With r²SCAN+rVV10, we obtain for orthorhombic CuHfS3Sn [#51] an interband ε2 (0.5 eV) of 0.72, an interband ε2 (0.75 eV) of 0.62, an interband ε2 (1 eV) of 2.2, an interband ε2 (1.25 eV) of 3.4, an interband ε2 (1.5 eV) of 5.3 and an interband ε2 (2 eV) of 5.5.